r2SCAN meta-GGA gives NbLuMg₂O₆ (R3) a static εr of 17.1.
GGA-PBEsol gives Ni₂CuCo (P2/m) an average volume per atom of 10.6 Å³/atom.
PET-OMat-S (machine-learned potential) gives Pt₂Mo₅Nb (P4̄m2) (remark: without LO-TO splitting) a highest optical phonon frequency at Γ of 297 cm^-1.
SevenNet-l3i5 (machine-learned potential) gives Rh₂LaSi₂N (I4/mmm) a bulk modulus of 170 GPa.
vdW-DF-C09 gives ZnPt5P (P4/mmm) an average volume per atom of 14.9 Å³/atom.
r2SCAN meta-GGA predicts that KCsS (R3̄m) has a lowest Γ-point phonon frequency excluding acoustic modes (imaginary reported as negative) of 47.35 cm^-1, a mean high-frequency relative permittivity of 3.132, a static refractive index n(0) averaged over directions of 1.770 and a Δn (ne − no) of -0.022.
HSE06 hybrid DFT predicts that Al₄NbMg (F4̄3m) has an E_f of -0.14 eV/atom.
MS-PBEl predicts that WVGe₂Si₂ (P4mm) has an average volume per atom of 13.8 Å³/atom.